excess chlorine atom in a-TiN, one amorphous cell, energetically most favourable site, Ti 2.34 Å, Ti 2.59 Å, Ti 2.66 Å, Ti 2.74 Å, Ti 2.75 Å nearby, zero-point energy excluded by r2SCAN (remark: not checked against measurements; the glass itself settled at a site, which makes this unsure; a site's energy may be too low, if the glass itself settled; a most stable site has a host atom moved to another place, and a lower one may have been missed; a learned potential made the glass) => energy change per atom on dissolving from Cl$_{2}$ gas into the most stable site -2.19 eV
excess fluorine atom in a-Ru$_{50}$Ta$_{50}$, single structural model, most stable position, neighboring tantalum atoms at 2.09, 2.14 and 2.19 Å, no zero-point correction by RPBE on rescaled r²SCAN geometries (remark: not checked against measurements; a learned potential made the glass) => energy change per atom on dissolving from F$_{2}$ gas into the most stable site -1.45 eV
excess sulfur atom in a-MoN, not ZPE-corrected, lowest-energy site of one cell, surrounding Mo atoms at 2.32, 2.48, 2.71 and 2.82 Å by RPBE on rescaled r²SCAN geometries (remark: not checked against measurements; a most stable site has a host atom moved to another place, and a lower one may have been missed; a learned potential made the glass) => E$_{sol}$ (most stable site, per atom, vs. triplet S$_{2}$ gas) -0.64 eV
excess oxygen atom in a-TiB$_{2}$, not ZPE-corrected, lowest-energy site of one cell, surrounding Ti atoms at 1.92, 1.96, 1.99 and 2.12 Å by r2SCAN (remark: not checked against measurements; a learned potential made the glass) => E$_{sol}$ (most stable site, per atom, vs. triplet O$_{2}$ gas) -3.94 eV
excess carbon atom in a-Ti$_{42}$C$_{17}$N$_{41}$, in one cell, at the most stable site, with nearby atoms N 1.33, C 1.45, Ti 2.11, Ti 2.38, Ti 2.60, Ti 2.67 Å away, without zero-point energy by r2SCAN (remark: not checked against measurements; a most stable site has a host atom moved to another place, and a lower one may have been missed; a learned potential made the glass) => solution energy at the most stable site per atom, relative to diamond -0.15 eV
excess sulfur atom in a-Ru$_{50}$Ta$_{50}$, in one cell, at the most stable site, with nearby atoms Ru 2.33, Ru 2.39, Ta 2.44, Ta 2.46, Ta 2.48, Ru 2.50, Ta 2.76, Ru 2.82 Å away, without zero-point energy by PBEsol on rescaled r²SCAN geometries (remark: not checked against measurements; a learned potential made the glass) => E$_{sol}$ (most stable site, per atom, vs. triplet S$_{2}$ gas) -2.36 eV
excess oxygen atom in a-Ru$_{46}$W$_{28}$N$_{26}$, averaged over supercells, no ZPE correction by RPBE on rescaled r²SCAN geometries (remark: not checked against measurements; a site's energy may be too low, if the glass itself settled; a most stable site has a host atom moved to another place, and a lower one may have been missed; the glass itself settled at a site, which makes this unsure; a learned potential made the glass) => E$_{sol}$ (most stable site, per atom, vs. triplet O$_{2}$ gas) -1.73 eV
excess argon atom in a-TiSi, single cell, most stable site, neighbours Ti 2.50, Ti 2.67, Si 3.13 Å, no ZPE by r2SCAN (remark: not checked against measurements; a site's energy may be too low, if the glass itself settled; a most stable site has a host atom moved to another place, and a lower one may have been missed; a learned potential made the glass) => dissolution energy at the most stable site per atom, from Ar gas 4.22 eV